| Crystal | Symmetry | Case | Theory | Work function [eV] |
|---|---|---|---|---|
| Co2Rh | Pnma | (203)-oriented surface | DFT (PBEsol) | 5.06 |
| V3Sn | Pm-3n | (111)-oriented surface | DFT (r2SCAN) | 4.08 |
| Fe3Si4B | I4/mcm | (114)-oriented surface | DFT (r2SCAN) | 4.43 |
| Ti2Mn3Al | P63/mmc | (11-20) surface | DFT (r2SCAN) | 3.85 |